Calculated properties

crystal, space group, system, theory, result
rock salt InN, #225, "+2.4% biaxial strain parallel to (001), zero out-of-plane strain", PW91, strain energy Es 15.38 meV per atom; average in-plane stress (σxx + σyy)/2 (tensile > 0) 7.369 GPa
InSc2N3, #71, strained +4.5% in shear between [100] and [010], PET-OMAD-S (machine-learned potential), strain energy Es 9.874 meV per atom; shear stress component 6.053 GPa